Computed values

Compound; System; Method; Remark; Result
wurtzite-structure GaN with 16.7% of its cation sites occupied by Y; (0001) film at -1% biaxial strain, one quasi-random Ga40Y8N48 cell, single domain; r2SCAN+rVV10; -; "frozen-ion piezoelectric constant e33 -0.91 C m⁻²; internal-strain term of e33 2.04 C m⁻²; frozen-ion elastic constant C33 401 GPa"
hafnium-doped wurtzite Al0.75Sc0.25N (6.25% of the cation sites) with 2.08% compensating cation vacancies; (0001) film at -2% biaxial strain, one quasi-random Al32Sc12Hf3N48 cell, single domain; r2SCAN+rVV10; -; "frozen-ion piezoelectric constant e33 -0.55 C m⁻²; internal-strain term of e33 2.80 C m⁻²; frozen-ion elastic constant C33 407 GPa"
charge-compensated Gd/Ge co-doped polar orthorhombic Hf0.5Zr0.5O2 (Pca2_1) with Gd on 12.5% and Ge on 6.25% of cation sites and vacancies on 3.12% of O sites; stress-free, one quasi-random Hf13Zr13Gd4Ge2O62 cell, single domain, axis 1 the long one and 3 along the polarization as counted from fluorite; r2SCAN+rVV10; -; "frozen-ion piezoelectric constant e33 0.49 C m⁻²; internal-strain term of e33 -1.14 C m⁻²; frozen-ion elastic constant C33 421 GPa"
La-doped polar orthorhombic Hf0.5Zr0.5O2 (Pca2₁) with La on 6.25% of cation sites and charge-compensating vacancies on 1.56% of O sites; (111) film at +2% biaxial strain, one quasi-random Hf15Zr15La2O63 cell, single domain, axis 1 the long one and 3 along the polarization as counted from fluorite; r2SCAN+rVV10; -; "frozen-ion piezoelectric constant e33 0.57 C m⁻²; internal-strain term of e33 -2.02 C m⁻²; frozen-ion elastic constant C33 404 GPa"
polar orthorhombic HfO2 (space group Pca2_1) with 3.12% of the cations replaced by Lu and 3.12% by Ta; stress-free, one quasi-random Hf30LuTaO64 cell, single domain, axis 1 the long one and 3 along the polarization as counted from fluorite; r2SCAN+rVV10; -; "frozen-ion piezoelectric constant e33 0.62 C m⁻²; internal-strain term of e33 -2.02 C m⁻²; frozen-ion elastic constant C33 453 GPa"
wurtzite-structure AlN with 33.3% of its cation sites occupied by In; (0001) film at 0% biaxial strain, one quasi-random Al32In16N48 cell, single domain; r2SCAN+rVV10; -; "frozen-ion piezoelectric constant e33 -0.59 C m⁻²; internal-strain term of e33 1.90 C m⁻²; frozen-ion elastic constant C33 422 GPa"
Sr-doped polar orthorhombic ZrO2 (Pca2₁) with Sr on 3.12% of cation sites and charge-compensating vacancies on 1.56% of O sites; (001) film at -1% biaxial strain, one quasi-random Zr31SrO63 cell, single domain, axis 1 the long one and 3 along the polarization as counted from fluorite; r2SCAN+rVV10; -; "frozen-ion piezoelectric constant e33 0.63 C m⁻²; internal-strain term of e33 -1.95 C m⁻²; frozen-ion elastic constant C33 418 GPa"
Pca2₁ ZrO2; (011) film at -1% biaxial strain, single domain, axis 1 the long one and 3 along the polarization as counted from fluorite; r2SCAN+rVV10; -; "frozen-ion piezoelectric constant e33 0.67 C m⁻²; internal-strain term of e33 -2.37 C m⁻²; frozen-ion elastic constant C33 433 GPa"
wurtzite-structure AlN with 16.7% of its cation sites occupied by Sc; (0001) film at -3% biaxial strain, one quasi-random Al40Sc8N48 cell, single domain; r2SCAN+rVV10; -; "frozen-ion piezoelectric constant e33 -0.67 C m⁻²; internal-strain term of e33 1.88 C m⁻²; frozen-ion elastic constant C33 471 GPa"
Ba-doped polar orthorhombic HfO2 (Pca2₁) with Ba on 3.12% of cation sites and charge-compensating vacancies on 1.56% of O sites; (001) film at -2% biaxial strain, one quasi-random Hf31BaO63 cell, single domain, axis 1 the long one and 3 along the polarization as counted from fluorite; r2SCAN+rVV10; -; "frozen-ion piezoelectric constant e33 0.61 C m⁻²; internal-strain term of e33 -1.51 C m⁻²; frozen-ion elastic constant C33 453 GPa"
ferroelectric orthorhombic (Pca2_1) HfO2 with 3.12% uncompensated oxygen vacancies (per O site); stress-free, Hf32O62 cell, single domain, axis 1 the long one and 3 along the polarization as counted from fluorite; r2SCAN+rVV10; -; "frozen-ion piezoelectric constant e33 0.62 C m⁻²; internal-strain term of e33 -2.27 C m⁻²; frozen-ion elastic constant C33 438 GPa"
(Mg, Hf)-codoped wurtzite AlN (25% and 25% of cation sites, respectively) with alternating doped and undoped basal planes; stress-free, Al24Mg12Hf12N48 cell, single domain; r2SCAN+rVV10; -; "frozen-ion piezoelectric constant e33 -0.50 C m⁻²; internal-strain term of e33 2.59 C m⁻²; frozen-ion elastic constant C33 366 GPa"
wurtzite GaN with O on 6.25% of the anion sites and compensating vacancies on 2.08% of the cation sites; stress-free, Ga47N45O3 cell, single domain; r2SCAN+rVV10; -; "frozen-ion piezoelectric constant e33 -0.85 C m⁻²; internal-strain term of e33 1.61 C m⁻²; frozen-ion elastic constant C33 451 GPa"
B4 ZnO with 4.17 uncompensated O vacancies per 100 O sites; stress-free, Zn48O46 cell, single domain; r2SCAN+rVV10; -; "frozen-ion piezoelectric constant e33 -0.69 C m⁻²; internal-strain term of e33 1.95 C m⁻²; frozen-ion elastic constant C33 308 GPa"
tellurium-doped ZrO2 in the polar Pca2_1 phase, Te on 3.12% of cation sites; stress-free, one quasi-random Zr31TeO64 cell, single domain, axis 1 the long one and 3 along the polarization as counted from fluorite; r2SCAN+rVV10; -; "frozen-ion piezoelectric constant e33 0.66 C m⁻²; internal-strain term of e33 -2.08 C m⁻²; frozen-ion elastic constant C33 417 GPa"
wurtzite AlN with In on 16.7% of the cation sites, with the dopants filling adjacent basal planes in turn; stress-free, Al40In8N48 cell, single domain; r2SCAN+rVV10; -; "frozen-ion piezoelectric constant e33 -0.52 C m⁻²; internal-strain term of e33 1.82 C m⁻²; frozen-ion elastic constant C33 456 GPa"
wurtzite-structure GaN containing 25 at.% calcium and 12.5 at.% tantalum relative to total cations; stress-free, one quasi-random Ga30Ca12Ta6N48 cell, single domain; r2SCAN+rVV10; functionals disagree widely; "frozen-ion piezoelectric constant e33 -0.76 C m⁻²; internal-strain term of e33 1.03 C m⁻²"
polar orthorhombic (Pca21) Hf0.5Zr0.5O2 with B on 12.5% of the cation sites and compensating vacancies on 3.12% of the O sites; stress-free, one quasi-random Hf14Zr14B4O62 cell, single domain, axis 1 the long one and 3 along the polarization as counted from fluorite; r2SCAN+rVV10; -; "frozen-ion piezoelectric constant e33 0.45 C m⁻²; internal-strain term of e33 -1.40 C m⁻²; frozen-ion elastic constant C33 457 GPa"
wurtzite-structure AlN with 8.33% of its cation sites occupied by Sc; (0001) film at -2% biaxial strain, one quasi-random Al44Sc4N48 cell, single domain; r2SCAN+rVV10; -; "frozen-ion piezoelectric constant e33 -0.57 C m⁻²; internal-strain term of e33 1.88 C m⁻²; frozen-ion elastic constant C33 483 GPa"
hexagonal wurtzite AlN with a cation-site Mg fraction of 4.17% and an anion-site O fraction of 4.17%; stress-free, one quasi-random Al46Mg2N46O2 cell, single domain; r2SCAN+rVV10; -; "frozen-ion piezoelectric constant e33 -0.41 C m⁻²; internal-strain term of e33 1.97 C m⁻²; frozen-ion elastic constant C33 459 GPa"
La-doped polar orthorhombic ZrO2 (Pca2₁) with La on 6.25% of cation sites and charge-compensating vacancies on 1.56% of O sites; (001) film at +1% biaxial strain, one quasi-random Zr30La2O63 cell, single domain, axis 1 the long one and 3 along the polarization as counted from fluorite; r2SCAN+rVV10; -; "frozen-ion piezoelectric constant e33 0.59 C m⁻²; internal-strain term of e33 -2.54 C m⁻²; frozen-ion elastic constant C33 400 GPa"
Y-doped polar orthorhombic HfO2 (Pca2₁) with Y on 12.5% of cation sites and charge-compensating vacancies on 3.12% of O sites; (111) film at +2% biaxial strain, one quasi-random Hf28Y4O62 cell, single domain, axis 1 the long one and 3 along the polarization as counted from fluorite; r2SCAN+rVV10; functionals disagree widely; "frozen-ion piezoelectric constant e33 0.47 C m⁻²; internal-strain term of e33 -1.15 C m⁻²"
wurtzite-structure AlN with 8.33% of its cation sites occupied by In; (0001) film at 0% biaxial strain, one quasi-random Al44In4N48 cell, single domain; r2SCAN+rVV10; -; "frozen-ion piezoelectric constant e33 -0.48 C m⁻²; internal-strain term of e33 1.92 C m⁻²; frozen-ion elastic constant C33 462 GPa"
Ba-doped polar orthorhombic Hf0.5Zr0.5O2 (Pca2₁) with Ba on 3.12% of cation sites and charge-compensating vacancies on 1.56% of O sites; (001) film at -3% biaxial strain, one quasi-random Zr16Hf15BaO63 cell, single domain, axis 1 the long one and 3 along the polarization as counted from fluorite; r2SCAN+rVV10; functionals disagree widely; "frozen-ion piezoelectric constant e33 0.64 C m⁻²; internal-strain term of e33 -1.33 C m⁻²"
wurtzite-structure AlN with 12.5% of its cation sites occupied by B; stress-free, one quasi-random Al42B6N48 cell, single domain; r2SCAN+rVV10; -; "frozen-ion piezoelectric constant e33 -0.47 C m⁻²; internal-strain term of e33 1.75 C m⁻²; frozen-ion elastic constant C33 507 GPa"
wurtzite-structure AlN containing 16.7 at.% calcium and 16.7 at.% silicon relative to total cations; (0001) film at 0% biaxial strain, one quasi-random Al32Ca8Si8N48 cell, single domain; r2SCAN+rVV10; -; "frozen-ion piezoelectric constant e33 -0.46 C m⁻²; internal-strain term of e33 1.50 C m⁻²; frozen-ion elastic constant C33 429 GPa"
wurtzite-structure GaN with 16.7% of its cation sites occupied by Lu; (0001) film at +2% biaxial strain, one quasi-random Ga40Lu8N48 cell, single domain; r2SCAN+rVV10; -; "frozen-ion piezoelectric constant e33 -0.75 C m⁻²; internal-strain term of e33 2.46 C m⁻²; frozen-ion elastic constant C33 378 GPa"
wurtzite Al0.75Sc0.25N with substitutional Zn on 6.25% of cations, charge-compensated by N vacancies on 2.08% of the N sublattice; stress-free, one quasi-random Al33Sc12Zn3N47 cell, single domain; r2SCAN+rVV10; -; "frozen-ion piezoelectric constant e33 -0.51 C m⁻²; internal-strain term of e33 2.54 C m⁻²; frozen-ion elastic constant C33 379 GPa"
wurtzite-structure AlN containing 8.33 at.% lithium and 16.7 at.% silicon relative to total cations; stress-free, one quasi-random Al36Si8Li4N48 cell, single domain; r2SCAN+rVV10; -; "frozen-ion piezoelectric constant e33 -0.44 C m⁻²; internal-strain term of e33 1.82 C m⁻²; frozen-ion elastic constant C33 493 GPa"
Pca2_1 ZrO2:Sc with 6.25% Sc on the cation sublattice and 1.56% compensating plus 1.56% uncompensated V_O on the O sublattice; stress-free, one quasi-random Zr30Sc2O62 cell, single domain, axis 1 the long one and 3 along the polarization as counted from fluorite; r2SCAN+rVV10; -; "frozen-ion piezoelectric constant e33 0.61 C m⁻²; internal-strain term of e33 -2.22 C m⁻²; frozen-ion elastic constant C33 414 GPa"
polar orthorhombic ZrO2 (space group Pca2_1) with 12.5% of the cations replaced by Y and 12.5% by Nb; stress-free, one quasi-random Zr24Y4Nb4O64 cell, single domain, axis 1 the long one and 3 along the polarization as counted from fluorite; r2SCAN+rVV10; -; "frozen-ion piezoelectric constant e33 0.65 C m⁻²; internal-strain term of e33 -2.72 C m⁻²; frozen-ion elastic constant C33 417 GPa"
wurtzite GaN with Mg on 12.5% of the cation sites and Ti on 12.5% of the cation sites; stress-free, one quasi-random Ga36Mg6Ti6N48 cell, single domain; r2SCAN+rVV10; -; "frozen-ion piezoelectric constant e33 -0.87 C m⁻²; internal-strain term of e33 1.98 C m⁻²; frozen-ion elastic constant C33 413 GPa"